Calculated properties

| Formula | Space group | Case | Method | Remark | Result |
|---|---|---|---|---|---|
| diamond cubic Si | - | platinum interstitial, N_defect = 1E+20 cm-3, zero defect charge | HSE06 (partly with r2SCAN force constants) + T-matrix and Boltzmann transport | the same calculation in r2SCAN missed its lab check; from a small supercell, whose images affect the defect strongly; rough, as an atom is too loosely held to be harmonic | κL (300 K, massless defect, IFC perturbation only) 97.5 W/(m·K) |
| gaseous ZnEtI | - | name: ethyliodozinc | ωB97X-D3(BJ) | - | vibrational zero-point energy 1.791 eV |
| surface reaction CCHCH2CHC(ads) + O(ads) → CCHCHCHC(ads) + OH(ads) on Ir(111) | - | - | optB88-vdW//rev-vdW-DF2 | the same calculation in rev-vdW-DF2 missed its lab check; a much lower path may exist | energy barrier measured from the isolated adsorbed reactants 1.28 eV |
| GaSb | F-43m | nitrogen on an antimony site at a coherent twin boundary (CTB) on (111), rotation-type twin, total supercell charge 0 | DFT (r2SCAN) | - | Bader charge on N at the site closest to the fault plane -1.48 e; d_min(N–X) at the site nearest the fault plane, X = any neighboring atom 2.087 Å; Q_Bader(N), far from the fault -1.47 e; dNN(N) far from the fault 2.085 Å; relaxation volume far from the fault -46.9 Å3 |
| a-InGaZnO (In:Ga:Zn = 5:1:6) | - | O atom (bonded to 3 In and 1 Zn; 3.83 Å from the defect) at interstitial H (charge +1; as a hydroxyl; nearest metals Zn at 2.2 Å, Zn at 2.3 Å, Zn at 2.4 Å, In at 2.8 Å and In at 2.9 Å) | LAK on r2SCAN geometries | such values missed their lab check; a learned potential made the glass | C_Q (e²qQ/h) of ¹⁷O 1.82 MHz |
| the gas-phase dissociation ScCl → Sc + Cl | - | - | CCSD(T)//ωB97X-D3(BJ) | not checked against measurements; a ground state's spin is unsure | 0 K bond dissociation energy 4.53 eV |
| amorphous In-Zn oxide (In:Zn = 1:2) | - | O atom (neighbours Zn at 2.05 Å (which has 4 O), In at 2.14 Å (3 O), In at 2.20 Å (6 O), In at 2.36 Å (6 O); 4.83 Å from the defect) at an O vacancy holding one H (charge 0; as H on metal; the missing O was bonded to 4 Zn; nearest metals Zn at 1.7 Å, Zn at 1.8 Å, Zn at 2.3 Å, Zn at 3.2 Å and Zn at 3.4 Å) | LAK on r2SCAN geometries | a learned potential made the glass; this form is never the stable one in HSE06 | atomic s spin population ρs in the PAW sphere 0.005 electrons; α minus β p-electron population in the atom's PAW sphere 0.077 electrons |
| α-cristobalite SiO2(101) with 4.9 single silanols per nm² | - | O atom (in C4H11O3Si; bonded to C and Si) of the adsorbed product of the step O-Si(OEt)3* + H2O → O-Si(OH)(OEt)2* + EtOH (earlier: Si(OEt)4 binds at O-H and loses OEt as EtOH), coverage 0.61 per nm² | PBEsol ΔSCF on r2SCAN+rVV10 geometries | its lab check passed, but had no case like this; the product may have lower forms | BE(O 1s) relative to E_vac of the surface prior to adsorption (single-line experimental calibration) 537.99 eV; binding energy offset of the oxygen 1s photoemission peak from the substrate's own peak 0.05 eV |
| La,Ti-codoped polar orthorhombic (Pca2_1) Hf0.5Zr0.5O2 with La on 12.5% and Ti on 6.25% of the cation sites and compensating vacancies on 3.12% of the O sites | - | relaxed lattice parameters and positions (zero stress), one Hf13Zr13La4Ti2O62 SQS, no configurational averaging | DFT (r2SCAN) | not checked against measurements | lattice constant a 5.295 Å; unit-cell dimension along the b axis 5.140 Å; unit-cell parameter c 5.161 Å |
| Cl/Ge(100), coverage 1.6 Cl nm⁻², adsorbed on the clean p(2×2) buckled-dimer reconstruction | - | 1.28 nm² slab cell | HSE06//r2SCAN+rVV10 | r2SCAN+rVV10 missed its lab check on level shifts | vacuum level shift relative to the unmodified surface, referenced to the electrostatic potential deep in the slab 0.55 eV |
| transition state in the aqueous cleavage of the Si-O bond of Si(CH3)3-OSiH3 (a cluster model of a low-k organosilicate) by water (helped by HF) | - | 3 further explicit waters, etchant at 1 mol/L, direct path with no adduct; at this point: Si-O forms, Si-O breaks and 5 H transfers | ωB97M-V/SMD//B3LYP-D4 | - | Wiberg index of the scissile Si–O bond to the leaving group 0.15; IAO charge on the central Si atom 1.53 e; partial charge on the leaving oxygen from intrinsic atomic orbital analysis -0.92 e; WBI of the forming Si–O bond 0.47 |
| InP (F-43m) at a substitutional C doping level of 3.1×10²⁰ cm⁻³ (P-site dopant fraction x = 1.56%) | - | neutral dopant repeated periodically, cell clamped at the dopant-free r2SCAN+rVV10 lattice, SO coupling ignored | TASK on r2SCAN geometries | not checked against measurements | penetration of the Fermi level into the valence band of the impurity-free host with as many holes in a uniform negative background 0.116 eV |